Crystal; Symmetry; System; Method; Remark; Result
wurtzite ZnO; -; Zn-site Mg (MgZn), neutral, 1e20 defects/cm³; HSE06 (partly with r²SCAN force constants) + T-matrix and Boltzmann transport; "the same calculation in r2SCAN missed its lab check; the longest shear waves are probably too slow"; "mean phonon-defect scattering rate from the mass change alone (0.5 THz) 0.0042 ns⁻¹; mean phonon-defect scattering rate from the mass change alone (1 THz) 0.060 ns⁻¹"
zinc-blende GaP; F-43m; H on P's site, neutral, H relaxed off the site, like an interstitial beside a vacancy, 1e20 defects/cm³; HSE06 (partly with r²SCAN force constants) + T-matrix and Boltzmann transport; the same calculation in r2SCAN missed its lab check; "mean phonon-defect scattering rate from the mass change alone (0.5 THz) 0.0016 ns⁻¹; mean phonon-defect scattering rate from the mass change alone (1 THz) 0.026 ns⁻¹; mean phonon-defect scattering rate from the mass change alone (1.5 THz) 0.14 ns⁻¹; mean phonon-defect scattering rate from the mass change alone (2 THz) 0.51 ns⁻¹; mean phonon-defect scattering rate from the mass change alone (3 THz) 4.5 ns⁻¹"